First-principles data

* BeHgGe2P4 (I-4): GGA-PBEsol calculated smallest direct gap 1.011 eV
* BiTeBr (P2_1/m): evGW0@r2SCAN calculated smallest direct gap 2.326 eV [experiment: BiTeBr (P3m1): smallest direct gap 0.5 eV (295 K, absorption edge)]